DFT results

Q: What does HSE06 give for niobium replacing yttrium (Nb_Y) in YAl3N4 in Cm (alloy with ordered site occupancies)?
A: The distance between Nb and its nearest neighbor N in the +2 charge state is 1.90 Å, the niobium displacement from the lattice site in the +2 charge state is 0.03 Å, the distance between Nb and its nearest neighbor N in the +1 charge state is 1.96 Å, the niobium displacement from the lattice site in the +1 charge state is 0.02 Å, the distance between Nb and its nearest neighbor N in the 0 charge state is 2.02 Å and the niobium displacement from the lattice site in the 0 charge state is 0.15 Å.

Q: What does HSE06 give for Nb on B's site in Al7BN8 in Cm (an ordered alloy)?
A: The distance between Nb and its nearest neighbor N in the +2 charge state is 1.94 Å, the niobium displacement from the lattice site in the +2 charge state is 0.15 Å, the distance between Nb and its nearest neighbor N in the +1 charge state is 1.96 Å, the niobium displacement from the lattice site in the +1 charge state is 0.26 Å, the distance between Nb and its nearest neighbor N in the 0 charge state is 2.08 Å and the niobium displacement from the lattice site in the 0 charge state is 0.34 Å.